{"compound": "SrRhO6I", "space_group": "P312", "method": "GGA-PBEsol", "remark": "doubtful: two programs disagree under PBEsol", "heat of formation [eV per atom]": -1.18}
{"compound": "monoclinic C4MoNb2Ta", "space_group": "Cm, monoclinic", "method": "GGA-PBEsol", "ΘD (elastic) [K]": 693.6}